Ba2InBiO6 in Fm-3m was studied in PBEsol+D3(BJ), where its calculated E_g equals 0.00 eV.
Within PET-OMat-S+D3(BJ) (machine-learned potential), Li3WO3F3 in R3 is found to have an average volume per atom of 10.4 Å^3/atom.